Calculated properties

1. low-density amorphous InGaZnO4 (5.24 g/cm³), Ga atom (bonded to 4 O; 3.15 Å from the defect) at an O vacancy holding one H (charge -1; as H on metal; the missing O was bonded to 1 In and 2 Zn; nearest metals Zn at 1.9 Å, In at 2.4 Å, Zn at 2.8 Å, Ga at 3.2 Å and Ga at 3.4 Å): DFT (r2SCAN) (remark: not checked against measurements; a learned potential made the glass; metals trap two of the electrons, and in HSE06 such forms are almost never as stable as charge +1; without the cell's charged background, about 0.2 eV higher per unit of positive charge; with the core hole its sign may differ) Ga 1s binding energy shift in the initial-state approximation, relative to the Ga mean in the pristine film -0.08 eV, initial-state ΔBE(Ga 1s) vs. the same atom without the defect -0.18 eV
2. amorphous multicomponent oxide with In, Ga and Zn cations in a mole ratio of 2:2:1, Ga atom (bonded to 5 O; to 4 O without the defect; 2.35 Å from the defect) at interstitial H (charge -1; as a hydroxyl; nearest metals Ga at 2.3 Å, In at 2.5 Å, In at 2.7 Å, In at 2.9 Å and Zn at 3.2 Å): DFT (r2SCAN) (remark: not checked against measurements; a learned potential made the glass; metals trap two of the electrons, and in HSE06 such forms are almost never as stable as charge +1; without the cell's charged background, about 0.2 eV higher per unit of positive charge; with the core hole its sign may differ) Ga 1s binding energy shift in the initial-state approximation, relative to the Ga mean in the pristine film -0.01 eV, initial-state ΔBE(Ga 1s) vs. the same atom without the defect 0.06 eV